calcium platinum oxide Ca2Pt3O8 in R-3m, neutral Cu interstitial, relative to the pure elements, supercell of 26 atoms
functional: DFT (PBEsol)
remark: doubtful: it includes the strain energy of another functional's geometry
formation enthalpy: 1.7 eV